Computed values

formula; space group; case; functional; remark; principal ¹⁷O hyperfine value (smallest in size) [MHz]; principal ¹⁷O hyperfine value (middle in size) [MHz]; principal ¹⁷O hyperfine value (largest in size) [MHz]; core-polarization part of the isotropic ¹⁷O hyperfine coupling [MHz]
alpha-Al₂O₃; R3̄c; Hᵢ-La_Al, charge 0, spin 1/2, about C1 symmetry, nucleus: O with 4 Al at 1.85 to 1.98 Å and 1 H at 2.08 Å, 2.08 Å from the atom with the most spin; HSE; this charge is never the stable one; -26.5; -26.6; -51.6; 6.10
HfO₂; Pca2₁; Zr_Hf-Sc_Hf, charge 0, spin 1/2, about C1 symmetry, nucleus: O with 1 Zr at 2.02 Å, 1 Hf at 2.10 Å and 1 Sc at 2.16 Å, 2.69 Å from the atom with the most spin; HSE; the electron may be partly the host's own; 0.95; 1.15; -17.3; 4.97
monoclinic ZrO2; P21/c; La on Zr's site next to Y on Zr's site, charge -1, spin 1/2, about C1 symmetry, nucleus: O with 3 Zr at 2.14 to 2.25 Å and 1 La at 2.42 Å, 4.44 Å from the atom with the most spin; HSE; this charge is never the stable one; -1.19; -1.23; -7.23; 1.63
tetragonal SrTiO3; I4/mcm; Hg on Ti's site, charge -1, spin 1/2, about C1 symmetry, nucleus: O with 1 Ti at 1.87 Å, 1 Hg at 2.12 Å and 3 Sr at 2.54 to 3.04 Å, 2.12 Å from the atom with the most spin, mean of 2 alike; HSE; "this charge is never the stable one; some of the distortion may be the host's own"; -31.9; -32.0; -105; 20.7